Calculated properties

| compound | symmetry | case | theory | remark | result |
|---|---|---|---|---|---|
| GaAl3P4 | P-43m | Pd on Ga's site, an ordered alloy | HSE06 | - | emission FWHM at 300 K for electron capture in charge state 0 0.26 eV |
| B at the Σ11 (113)[1-10] symmetric tilt grain boundary in bcc W | - | interstitial, 3.0 solute atoms per nm² | r2SCAN + Landauer transport | this method missed its lab check on pure metals' clean boundaries; the functionals differ widely on the added resistance; may not be converged | solute-induced increase in specific grain boundary resistance 0.11 fΩ m²; Sharvin-corrected specific resistance 1.46 fΩ m²; electron reflection coefficient R (mean) 55.5 %; Landauer–Büttiker conductance per unit area 0.3814 ×10¹⁵ S/m² |
| reaction Al(N(CH3)2)3* → Al(N(CH3)2)2* + N(CH3)2* on Al-terminated RuAl(100) precovered with 3.1 N(CH3)2 per nm² | - | 1.61 nm² cell | rev-vdW-DF2 | this method missed its lab check on clean surfaces' barriers; the layer rearranges into a higher form than its reference, and a lower one may exist; the search may have missed a lower arrangement of the layer | energy barrier for the surface reaction from the adsorbed initial state 0.84 eV; change in transition-state energy from the clean surface, with both energies relative to the gas 0.70 eV |
| beta-Ga2O3 | No. 12 | antimony on the gallium site (Sb_Ga), charge +1, spin 1/2, on the Ga site with 6 O at a mean 2.00 Å, about Cs symmetry, nucleus: Ga with 4 O at 1.82 to 1.85 Å, 3.42 Å from the atom with the most spin, mean of 2 alike | HSE06 | this charge is never the stable one; the isotropic part lacks core polarization | gallium-69 hyperfine parameter along the principal axis of weakest coupling 61.8 MHz; intermediate-magnitude principal value of the ⁶⁹Ga hyperfine tensor 61.9 MHz; ⁶⁹Ga A-tensor eigenvalue of largest magnitude 69.5 MHz |